Simulation summary

A native O interstitial in rutile SnO2 (total spin moment of 1 μB in the +1 charge state and 0 μB in the 0 charge state) was studied in HSE06, where its (0/+) thermodynamic transition level above the valence band edge equals 0.92 eV and its (0/+) thermodynamic transition level below the conduction band edge equals 1.94 eV.